Calculated properties

According to PBEsol on HSE06 geometries, Au on Si's site next to Ge on Si's site in diamond cubic Si (space group Fd-3m) (charge +1, spin 1, about Cs symmetry, nucleus: Si with 4 Si at 2.35 to 2.36 Å, 5.94 Å from the atom with the most spin, mean of 4 alike) (remark: the ground state is unsure; the isotropic part lacks core polarization) has a Fermi-contact hyperfine coupling a for silicon-29 of -8.41 MHz and an axial spin-dipolar term b of the ²⁹Si A-tensor (A∥ = a_iso + 2b) of -2.10 MHz.